| formula | space group | functional | calculated smallest valence-to-conduction band separation at the same k-point [eV] | calculated band gap including spin-orbit coupling [eV] |
|---|---|---|---|---|
| In2Ge2TeSe | R3m | HSE06 | 0.41 | 0.33 |
| ReAsTeO7 | Pc | HSE06 | 4.35 | 4.13 |